Formula & Symmetry & Theory & Volume [A^3/atom] \\
\hline
Zr$_5$NiSb$_9$ & P4/n, No. 85 & GGA-PBE & 23.3 \\